Simulation summary

Compound  Symmetry  System  Functional  Remark  Result
monoclinic As2Se3  P21/c  F on Se's site, on the 4e site with 2 As neighbours at a mean 2.41 Å  HSE  -  minimum F–As interatomic distance in charge state +1 1.77 Å; Δr(F) from the lattice site, q = +1 0.66 Å; minimum F–As interatomic distance in charge state 0 1.77 Å; Δr(F) from the lattice site, q = 0 0.69 Å; minimum F–As interatomic distance in charge state -1 1.79 Å; Δr(F) from the lattice site, q = -1 1.17 Å
a-HfO2 (6.7 OH/nm²)  -  (cyclopentadienyl)tris(dimethylamido)hafnium adsorbed on a full inhibitor layer of trimethoxy(propyl)silane (bound by Si(nPr)(OMe)3 + H* → SiC5H13O2* + CH4O; 2.5 per nm²), surface cell area 1.19 nm², p = 10 Pa  transition-state theory on HSE06-D3(BJ)//r2SCAN+rVV10  not checked against measurements; one patch of a glass that a learned potential made; with estimated vibrations  log10 θeq of the intact molecule at 250 °C, neglecting reactions -9.0
amorphous InGaZnO4 quenched at 3 K/ps  -  O atom (bonded to 2 In and 1 Zn; 3.97 Å from the defect) at interstitial H (charge -1; as H on metal; nearest metals Zn at 1.6 Å, Ga at 2.0 Å, Zn at 2.2 Å, Zn at 2.8 Å and Ga at 2.9 Å)  HSE06 on r2SCAN geometries  such values missed their lab check; a learned potential made the glass; usually not the lowest form at this charge  nuclear quadrupole coupling constant C_Q of ¹⁷O 4.51 MHz
clean (0001) surface of ruthenium  -  surface Ru atom (bonded to 9 Ru, and to C and O of the adsorbate; 0.1 Å above the adsorbate-free surface's top heavy atom) beside intact adsorbed acetone, surface coverage 0.99 nm⁻²  r2SCAN+rVV10  -  min. Ru-Ru bond distance 2.61 Å; longest Ru–Ru bond 2.78 Å; surface–adsorbate Ru–C bond length 2.12 Å; surface–adsorbate Ru–O bond length 2.13 Å
molecular O2 trapped interstitially in an amorphous In/Ga/Zn oxide, In:Ga:Zn = 1:2:1  -  EF = E_CBM, with respect to O2(g), site bordering a void, geometry at charge 0: spin-triplet O2, both O atoms without metal bonds  r²SCAN  a learned potential made the glass; not checked against measurements, and a related check on crystals missed; without dispersion; one site in one model; includes a lasting rearrangement of the glass  formation energy in charge state -2 -1.02 eV
antiparallel bilayer of ZrS2 on H-MoTe2 sliding from AbA BaC to AbA CbA stacking  -  bottom-up stacking notation, uppercase anions, strained into a commensurate 1×1 cell  rev-vdW-DF2  not checked against measurements; rough, as the gap is nearly or fully closed; sensitive to the choice of valence shells  interlayer binding energy (in AbA CbA stacking) 22.84 meV/Å²; sliding barrier (out of AbA CbA stacking) 29.65 meV per unit cell; sliding barrier per area (out of AbA CbA stacking) 2.663 meV/Å²; activation barrier Ea for lateral sliding from the AbA BaC stacking order 7.54 meV per unit cell; peak interlayer shear stress (out of AbA CbA stacking) 562 MPa
alpha-quartz SiO2  P3_221, no. 154  point defect Pt_i, charge 0, atom: O with 2 Si at 1.67 to 1.68 Å and 1 Pt at 2.07 Å, 2.1 Å from the defect  HSE06 ΔSCF on r2SCAN geometries  such values missed their lab check  ΔBE(O 1s) vs. defect-free bulk 1.14 eV
dissociation of adsorbed Al(CH3)I2 into adsorbed Al(CH3)I and I on the Al/Sc-terminated Al3Sc(111) surface  -  -  harmonic transition-state theory on r2SCAN+rVV10//rev-vdW-DF2  the same calculation in rev-vdW-DF2 missed its lab check on barriers  log10 of the rate constant of the forward reaction in s⁻¹ at 200 °C 12.1; log10 of the rate constant of the forward reaction in s⁻¹ at 300 °C 12.2; log10 of the rate constant of the forward reaction in s⁻¹ at 400 °C 12.3; base-10 logarithm of the per-site reverse rate constant in s⁻¹ at 300 °C and unit coverages 10.4; log10 of the reactive sticking coefficient at 300 °C 0.0